DFT results

Crystal	Case	Functional	Remark	Result
polar o-phase (Pca21) ZrO2 (011) film with 8 layers of metal ions and vacuum on both sides	polar axis c, with 1 H2O taken up on each face and 1 × (H⁺ taken off on the positive face and H⁺ added on the negative face) per 38 Å² cell	r2SCAN+rVV10	the same calculation in HSE06 missed its lab check; sensitive to the arrangement of H; the k-mesh can miss a band edge	ionisation energy from the bulk band edge (polarisation's positive face) 7.25 eV; IE from the bulk valence band edge (P⁻ face) 7.13 eV
Pmn21-HfO2 (polar orthorhombic) as a freestanding (011) slab 5 cation layers thick	indexed on a 3.4 × 5.1 × 3.8 Å cell, bare, faces named by its polarization as cut	one-shot HSE06 on r2SCAN+rVV10 orbitals and geometries	not checked against measurements; the film left that phase as it relaxed, and what it became depends on the search; the k-mesh can miss a band edge	ionization potential (IP) on the positive-polarization side 7.53 eV; ionisation energy at the polarisation's negative face 7.53 eV; Eea (positively polarised face) 2.06 eV; EA (negative polar face) 2.06 eV; calculated bandgap energy (counting any surface states) 5.5 eV
slab model of the monoclinic Hf0.5Zr0.5O2 (-101) surface (P21/c, free-standing, 8 cation layers)	Hf and Zr in alternate planes, with 1 × (O replaced by 2 F) on each face per 35 Å² cell	r2SCAN+rVV10	not checked against measurements; the k-mesh can miss a band edge	two-surface average ionization energy (IE) 8.68 eV; electron affinity χ (two-surface average) 4.25 eV; calculated bandgap energy (counting any surface states) 4.4 eV